compound & space group & functional & result \\
\hline
CuS & P63mc & r²SCAN & interband imaginary permittivity ε″ at 0.5 eV 25; interband imaginary permittivity ε″ at 0.75 eV 18; interband imaginary permittivity ε″ at 1 eV 18; interband imaginary permittivity ε″ at 1.25 eV 11; interband imaginary permittivity ε″ at 1.5 eV 4.1; interband imaginary permittivity ε″ at 2 eV 0.74 \\
Rh6BaAs4 & P-6m2 & r²SCAN & average QTAIM charge of Ba 1.19 e; average QTAIM charge of Rh -0.16 e; average QTAIM charge of As -0.06 e \\